r²SCAN predicts that a crystal of GaN grown under hydrogen at 10^0 bar, anion share 1 and a temperature of 1250 °C, with magnesium doping of 10^15.6 per cm³ (remark: hydrogen from H2 or its compound with the anion, whichever gives it the lower chemical potential) has a 300 K Fermi level of 0.269 eV.